Computed values

RhF₃ adsorbate on the RhAl(110) slab with mixed Al–Rh termination and a pre-existing C adlayer of 7.9 atoms/nm², surface cell area 1.01 nm² by rev-vdW-DF2 (remark: the surface itself rearranges; a bond is so stretched that an adsorbate may be little more than its pieces; the layer rearranges into a lower form than its reference; an adsorbed state may be short-lived; may include a further rebuilding of the surface; the layer is metastable) => shortest interfacial Rh–Al bond, adsorbate Rh to surface Al 2.57 Å, shortest adsorbate-surface Rh-Rh bond length 2.70 Å, shortest interfacial F–Al bond, adsorbate F to surface Al 1.71 Å, length of the Rh–F bond in the adsorbed state 2.34 Å